DFT results

Q: What does r²SCAN+U+rVV10 give for VO(SO4)·6H2O [P-1]?
A: The magnetisation is 0.054 T.